NaZr$_{2}$AsTe$_{2}$ [R$\bar{3}$m]; rMS-RPBEl; density of states within about 0.2 eV of the Fermi level: 0.290 states/eV per atom